DFT results

## silicon (Si), substitutional Ge paired with substitutional N, q = +1, C3v
PBEsol at r2SCAN's lattice results
remark: may depend on the cell's size and k-points
average distance between the defect N atom and 3 neighboring Si atoms: 1.959 Å